Calculated properties

DFT (r2SCAN) predicts that ZrPbCa$_2$O$_6$ [No. 146] has a formation energy per atom of -2.75 eV/atom.
DFT (r2SCAN) gives Sc$_{15}$GdBa$_{16}$O$_{40}$ [No. 6] a formation energy per atom of -3.41 eV/atom.